Simulation summary

| formula | symmetry | case | functional | remark | electron affinity [eV] |
|---|---|---|---|---|---|
| CuGaGeTe4 | I-4 | (101) surface, ending in Te over Cu, from the bulk band edges | r2SCAN+rVV10 | - | 4.91 |
| Ag₂In₂Se₃S(110) surface | C2 | S-terminated, with In beneath, from the bulk band edges | HSE06 | - | 5.05 |
| Al₂GeO₄F₂(110) surface | Pnma | terminated by half a layer of O, with Al, O, O, GeF₂, AlO, AlO, GeF₂, O, O, Al and 2 O beneath, from the bulk band edges | HSE06 | - | 2.74 |
| LaEr₃S₆(001) surface | P2₁/m | S-terminated, with ErS beneath, from the bulk band edges | r2SCAN | 4f levels left out | 3.95 |
| BaAl₂Se₄(110) surface | P4/nbm | terminated by half a layer of Ba, with Se beneath, from the bulk band edges | HSE06 | - | 0.75 |
| Sc₃SbO₇(001) surface | C222₁ | terminated by 2 O, with ScSb beneath, from the bulk band edges | HSE06 | - | 2.16 |
| cubic KMnF₃(210) surface | - | terminated by half a layer of KF, with MnF₂ beneath, from the bulk band edges | HSE06 | - | 0.26 |
| pyrite-type MgO₂(100) surface | - | O-terminated, with Mg beneath, from the bulk band edges | HSE06 | - | 0.72 |
| Na₂CdCl₄(010) surface | Pbam | Na-terminated, with Cl beneath, from the bulk band edges | r2SCAN | - | 3.18 |
| SrAl₄O₇(001) surface | C2/c | O-terminated, with O and O beneath, from the bulk band edges | HSE06 | - | 1.60 |
| Ba₄In₂Te₂S₅(100) surface | P4/mbm | terminated by Ba (out of BaS₂), with Te, 2 S (out of BaS₂) and Ba₂In₂S beneath, from the bulk band edges | r2SCAN+rVV10 | - | 1.42 |
| RbReO₄(101) surface | I4₁/a | Rb-terminated, with O beneath, from the bulk band edges | HSE06 | - | 1.80 |
| Pd2P2O7 | C2/c | (100) surface, ending in half a plane of Pd over O, from the bulk band edges | HSE06 | - | 4.44 |
| BaBi6O4(PO4)4 | P-1 | (1-10) surface, ending in Bi over O, from the bulk band edges | r2SCAN | - | 2.45 |
| NiSb₂F₁₂(011) surface | P1̄ | F-terminated, with F and F beneath, from the bulk band edges | r2SCAN+U+rVV10 | - | 6.01 |
| RbAu(100) surface | Pm3̄m | terminated by half a layer of Au, with Rb beneath, from the bulk band edges | HSE06 | - | 4.21 |